First-principles data

Ta10Nb3 (P-1), (010) surface, 5.4 Å film by PBEsol => theoretical band gap 0.00 eV
orthorhombic Y2RhPt5 (Pbam, no. 55), neutral vacancy on the Pt sublattice (V_Pt) (site 1 of 3), 32 atoms per supercell by HSE06 => density of states within about 0.4 eV of the Fermi level 0.589 states/eV per atom
hexagonal FeCoPt (P-6m2, no. 187), (11-20) surface, d_slab = 6.1 Å by EAM (force field) => surface energy 2.25 J/m²
trigonal LaZrSbO6 (P312, no. 149) by EV93 (remark: doubtful) => hole mass (harmonic mean over directions) 2.010 m_e
cubic VRh3 (Pm-3m, no. 221), Au dopant on a Rh site (Au_Rh), substitution level 1/24 by MACE-MPA-0 (machine-learned potential) => substitution energy 0.78 eV
ZrV2O7 (Pa-3), W substituting for V, 1 in 8 by r²SCAN => lattice constant a 8.957 Å, mean distance from the doped site to its 4 nearest neighbours 1.779 Å, change in volume per atom 1.001 %
monoclinic Zr3Ni2Si4 (C2/m, no. 12), (110) surface, d_slab = 10.8 Å by SevenNet-l3i5 (machine-learned potential) => surface energy 1.67 J/m²
tetragonal Gd2Au2Sn (P4/mbm, no. 127) by r²SCAN => density of states within about 0.2 eV of the Fermi level 0.455 states/eV per atom, spin polarisation near the Fermi level -8.56 %, largest spin moment on one atom 6.839 μB
L12 AgCu3, (111) surface, d_slab = 6.4 Å by HSE06 (remark: doubtful: the k-mesh, or the interpolation on it, may be too coarse) => density of states within about 0.2 eV of the Fermi level 0.373 states/eV per atom
Y3Sc2InN6 (P-3m1), neutral Y-on-Sc antisite, 36-atom cell, from the pure elements by r²SCAN => formation energy 0.30 eV
HfZr3O8 (C222), Y substituting for Zr (site 1 of 2), 1 in 12 by HSE06 => net spin moment of the cell 1 μB
tetragonal V2MnRu3 (P4/mmm, no. 123), (101) surface, d_slab = 5.7 Å by r²SCAN (remark: not the ground state) => density of states within about 0.2 eV of the Fermi level 0.799 states/eV per atom, spin polarisation near the Fermi level 51.00 %, largest spin moment on one atom 4.117 μB